Computed values

| Crystal | Symmetry | Functional | Remark | Result | lab value |
|---|---|---|---|---|---|
| Sc6Ge2PS3 | No. 12 | DFT-r2SCAN | - | interband ε2 at 3 eV 9.2; interband ε2 at 5 eV 6.8 | - |
| LaAuSn2 | No. 11 | DFT-r2SCAN | - | volume 27 Å^3/atom | - |
| BiPaSe4 | No. 10 | r2SCAN+rVV10 | - | m*e (∥ layers) 2.1 m_0; electron density-of-states effective mass 6.7 m_0; effective density of states in the conduction band at 300 K 4.4e+20 cm⁻³; energy of the next conduction band above the lowest one 0.04 eV; hole effective mass mp* 0.69 m_0; hole effective mass parallel to the layers 0.51 m_0 | - |
| CsAgLaCl5 | No. 15 | r2SCAN+rVV10 | - | conduction-band effective mass at 9° from [101] 11 m_0; conduction-band effective mass at 19° from [10−1] 18 m_0; electron effective mass along b 22 m_0 | - |
| Mg6Pd2Pt | P-3m1 | DFT-r2SCAN | - | avg. Bader charge (Mg) 1.48 e; avg. Bader charge (Pd) -3.12 e; avg. Bader charge (Pt) -2.61 e | - |
| TbAc2InO6 | P21/c | DFT-r2SCAN | - | volume 15 Å^3/atom | - |
| teepleite (Na2[B(OH)4]Cl) | - | DFT-r2SCAN | - | zz component of the O electric-field-gradient tensor in its principal axis system 12.3 ×10²¹ V/m²; EFG asymmetry parameter η at the O site 0.82; magnitude of e²qQ/h at the O site 7.63 MHz; highest O NQR frequency 2.08 MHz; zz component of the Cl electric-field-gradient tensor in its principal axis system 1.14 ×10²¹ V/m²; EFG asymmetry parameter η at the Cl site 0.00 | - |
| Ag2CuSbSe4 | No. 121 | r2SCAN+rVV10 | - | average volume of silver atoms by Bader partitioning 23.1 Å3; average volume of copper atoms by Bader partitioning 15.2 Å3; average volume of antimony atoms by Bader partitioning 24.1 Å3; average volume of selenium atoms by Bader partitioning 29.2 Å3 | - |
| Ga7Al3 | P-1 | DFT-r2SCAN | - | C11 84.3 GPa; C12 43.0 GPa; C13 58.7 GPa; C22 95.5 GPa; C23 49.0 GPa; C33 106 GPa | - |
| Ga2TeSeS | No. 9 | r2SCAN+rVV10 | - | electron density-of-states effective mass 0.17 m_0; effective density of states in the conduction band at 300 K 1.7e+18 cm⁻³; energy of the next conduction band above the lowest one 0.49 eV; hole effective mass mp* 0.70 m_0; m*_DOS,h 1.6 m_0; effective density of states at the valence band edge at 300 K 5e+19 cm⁻³ | - |
| C10H12O4S | No. 4 | r2SCAN+rVV10 | - | K0 12 GPa | - |
| S | Fddd | r2SCAN+rVV10 | - | mass per unit volume 1.64 g cm⁻³ | S (phase not stated): density 2.08 g/cm³ (one of several solid forms) |
| ZrPd5Al | No. 123 | DFT-r2SCAN | metallic, and in good metals electrons carry most of the heat | K/G 2.42; longitudinal speed of sound 5.16 km s⁻¹; speed of sound (transverse waves) 2.66 km s⁻¹; average sound speed v_avg 2.98 km s⁻¹; Debye temperature TD 352 K; minimum lattice thermal conductivity κ_min 0.92 W m-1 K-1 | - |
| Ca2FeAlAsO3 | No. 129 | DFT-r2SCAN | - | average volume of calcium atoms by Bader partitioning 11.8 Å3; average volume of iron atoms by Bader partitioning 12.4 Å3; average volume of aluminum atoms by Bader partitioning 3.4 Å3; average volume of arsenic atoms by Bader partitioning 25.4 Å3; average volume of oxygen atoms by Bader partitioning 14.0 Å3 | - |
| PdV2S4 | No. 2 | DFT-HSE06 | - | theoretical band gap 0.8 eV | - |
| Ti2Fe3Al | No. 123 | DFT-r2SCAN | - | resistivity × MFP, worst axis 12.5 ×10⁻¹⁶ Ω m² | - |